{"compound": "orthorhombic CaPdNiP2", "space_group": "F222, #22", "method": "DFT-PBEsol", "average volume per atom [A^3/atom]": 15.1}